Simulation summary

regular Hf-O bond near the a-HfO2/a-InGa3Zn2O8 interface, 3.0 Å into the amorphous HfO2 from interface 1, total charge 0, reaction: Hf-O + H2 → Hf-H + H-O / HSE06 (remark: one path at one site in one model; the reactants have a lower arrangement; not checked against measurements) / formation energy of the initial state from the neutral site and gas-phase H2 1.32 eV
O vacancy near the amorphous Al2O3/amorphous SiO2 interface, 6.1 Å into the amorphous SiO2 from interface 1, total charge 0, reaction: among the atoms of Si-Si + H2, a step that breaks H-H and forms Si-H and Si-H / r²SCAN (remark: one path at one site in one model; may include a change elsewhere in the stack; not checked against measurements) / formation energy of the initial state from the neutral site and gas-phase H2 -0.04 eV / E_FS relative to neutral site + H2(g) -2.99 eV
regular Si-O bond near the a-SiO2/a-InGaZnO4 interface, 0.4 Å into the amorphous InGaZnO4 from interface 1, total charge 0, reaction: Si-O + H2 → Si-H + H-O / RPBE (remark: one path at one site in one model; not checked against measurements) / formation energy of the initial state from the neutral site and gas-phase H2 1.54 eV / TS energy referenced to the separated reactants, neutral site and gas-phase H2 3.12 eV / E_FS relative to neutral site + H2(g) 1.50 eV
regular Al-O bond near the a-Al2O3/a-InGaZn4O7 interface, 2.9 Å into the amorphous Al2O3 from interface 1, total charge 0, reaction: Al-O + H2 → Al-H + H-O / r²SCAN (remark: one path at one site in one model; the reactants have a lower arrangement; not checked against measurements) / formation energy of the initial state from the neutral site and gas-phase H2 1.20 eV
an O vacancy near the interface of amorphous HfO2 on amorphous InGaZnO4, 0.5 Å into the amorphous InGaZnO4 from interface 2, total charge 0, reaction: the O vacancy + H2 → 2 H on its cations / RPBE (remark: one path at one site in one model; the H2 is bound to the site; the start is hardly a minimum; the reactants have a lower arrangement; not checked against measurements) / formation energy of the initial state from the neutral site and gas-phase H2 1.68 eV
V_O near the Al2O3/GaN(0001) interface, 2.7 Å into the amorphous Al2O3 from interface 1, the Ga face, (0001), of GaN against Al2O3, total charge 0, reaction: the O vacancy + H2 → 2 H on its cations / r2SCAN+rVV10 (remark: one path at one site in one model; the reactants have a lower arrangement; not checked against measurements) / formation energy of the initial state from the neutral site and gas-phase H2 0.78 eV
O vacancy near the amorphous Al2O3/amorphous InGa3Zn2O8 interface, 1.3 Å into the amorphous Al2O3 from interface 2, total charge 0, reaction: the O vacancy + H2 → 2 H on its cations / HISS (remark: one path at one site in one model; not checked against measurements) / formation energy of the initial state from the neutral site and gas-phase H2 1.10 eV / TS energy referenced to the separated reactants, neutral site and gas-phase H2 1.47 eV / E_FS relative to neutral site + H2(g) -0.52 eV
regular Al-O bond near the a-Al2O3/a-InGaZnO4 interface, 0.8 Å into the amorphous Al2O3 from interface 2, total charge 0, reaction: Al-O + H2 → Al-H + H-O / HISS (remark: one path at one site in one model; not checked against measurements) / formation energy of the initial state from the neutral site and gas-phase H2 0.70 eV / TS energy referenced to the separated reactants, neutral site and gas-phase H2 1.39 eV
an O vacancy near the interface of amorphous Al2O3 on amorphous In3GaZn2O8, 1.4 Å into the amorphous Al2O3 from interface 2, total charge 0, reaction: the O vacancy + H2 → 2 H on its cations / HISS (remark: one path at one site in one model; the reactants have a lower arrangement; not checked against measurements) / formation energy of the initial state from the neutral site and gas-phase H2 0.74 eV
O vacancy near the a-Al2O3/c-In2O3(001) (bixbyite) interface, 1.1 Å into the amorphous Al2O3 from interface 2, total charge 0, reaction: the O vacancy + H2 → 2 H on its cations / RPBE (remark: one path at one site in one model; an end point may not be fully relaxed; may include a change elsewhere in the stack; not checked against measurements) / formation energy of the initial state from the neutral site and gas-phase H2 1.15 eV / E_FS relative to neutral site + H2(g) 0.31 eV
regular Si-O bond near the interface of SiO2 on Si0.5Ge0.5(001) strained to Si, 0.6 Å into the Si0.5Ge0.5 from interface 1, total charge 0, reaction: Si-O + H2 → Si-H + H-O / r2SCAN+rVV10 (remark: one path at one site in one model; the reactants have a lower arrangement; not checked against measurements) / formation energy of the initial state from the neutral site and gas-phase H2 0.12 eV
near-interfacial V_O in a stack of nitrided SiO2 on the polar basal planes of 4H-SiC, 0.4 Å into the amorphous SiO2 from interface 1, the Si face, (0001), of 4H-SiC against nitrided SiO2, total charge 0, reaction: Si-Si + H2 → Si-H + H-Si / RPBE (remark: one path at one site in one model; may include a change elsewhere in the stack; not checked against measurements) / formation energy of the initial state from the neutral site and gas-phase H2 0.20 eV / TS energy referenced to the separated reactants, neutral site and gas-phase H2 2.23 eV / E_FS relative to neutral site + H2(g) 0.29 eV
regular Ga-O bond near the interface of amorphous Al2O3 on β-Ga2O3(-201), 1.8 Å into the β-Ga2O3 from interface 1, total charge 0, reaction: Ga-O + H2 → Ga-H + H-O / HISS (remark: one path at one site in one model; the reactants have a lower arrangement; not checked against measurements) / formation energy of the initial state from the neutral site and gas-phase H2 2.18 eV
regular Zn-O bond near the a-HfO2/a-In3GaZn2O8 interface, 0.9 Å into the amorphous HfO2 from interface 1, total charge 0, reaction: Zn-O + H2 → Zn-H + H-O / r2SCAN+rVV10 (remark: one path at one site in one model; the bonds that change differ from those named; not checked against measurements) / formation energy of the initial state from the neutral site and gas-phase H2 0.18 eV / TS energy referenced to the separated reactants, neutral site and gas-phase H2 1.23 eV / E_FS relative to neutral site + H2(g) 0.38 eV
O vacancy near the monoclinic-HfO2(001)/amorphous-SiO2 interface, 2.2 Å into the amorphous SiO2 from interface 1, total charge 0, reaction: Si-Si + H2 → Si-H + H-Si / r2SCAN+rVV10 (remark: one path at one site in one model; an end point may not be fully relaxed; may include a change elsewhere in the stack; not checked against measurements) / formation energy of the initial state from the neutral site and gas-phase H2 -0.10 eV
O vacancy near the HfO2/SiO2/Si0.75Ge0.25(001) interface (Si0.75Ge0.25 strained to Si), 0.7 Å into the amorphous SiO2 from interface 1, the upper (001) face of Si0.75Ge0.25 against SiO2, total charge 0, reaction: Si-Si + H2 → Si-H + H-Si / r2SCAN+rVV10 (remark: one path at one site in one model; the reactants have a lower arrangement; not checked against measurements) / formation energy of the initial state from the neutral site and gas-phase H2 0.38 eV